At the r²SCAN+D3(BJ)-ATM level, the (100) surface of Cd2HgSSe2 (space group Cmc21) (12.8 Å film) shows an electron affinity of 4.51 eV.

According to DFT-r2SCAN, the (100) surface of RbBa2TaO5 (space group Immm) (6.1 Å film) has an electron affinity of 1.07 eV.

At the DFT-HSE06 level, ZnSiO₃(112̄0) surface (space group R3m) (slab thickness = 7.8 Å) shows an electron affinity of 3.55 eV.

According to DFT-r2SCAN, NaLiZnTe₂(112̄0) surface (space group P3m1) (slab thickness = 6.6 Å) has an electron affinity of 2.90 eV.

At the SG4 level, Y₂GeSb(001) surface (space group Cmcm) (slab thickness = 4.1 Å) shows an electron affinity of 3.14 eV.

According to DFT (LDA), Tl₂CdGeS₄(100) surface (space group I4̄2m) (slab thickness = 7.7 Å) has an electron affinity of 5.01 eV.

According to DFT-HSE06, the (001) surface of lacunar spinel V4GaSe8 (space group F-43m) (15.1 Å film) (remark: doubtful) has an electron affinity of 4.96 eV.

According to HISS, Ga₅NAs₄(100) surface (space group Imm2) (slab thickness = 7.7 Å) (remark: doubtful: this k-mesh is coarse for a metal) has an electron affinity of 3.63 eV.

At the HSE06+D3 level, a sheet of InSnSe3 (space group P-31m) (2 layers) shows an electron affinity of 4.79 eV.

At the MVS level, Rb₂K₂OBr₂(001) surface (space group I4/mmm) (slab thickness = 8.6 Å) shows an electron affinity of 0.45 eV.

At the DFT-PBEsol level, CaAgF₃(112̄0) surface (space group R3c) (slab thickness = 8.9 Å) shows an electron affinity of 3.54 eV.

At the DFT-PBEsol level, Ga₂AsSb(100) surface (space group Pmn2₁) (slab thickness = 4.2 Å) shows an electron affinity of 3.85 eV.